Calculated properties

PdIrCo4Pt2 in P2/c, superlattice with a 2 + 2 repeat / DFT (PBEsol) / mean distance from Ir to its 12 nearest neighbours: 2.617 Å / mean distance from Pd to its 12 nearest neighbours: 2.631 Å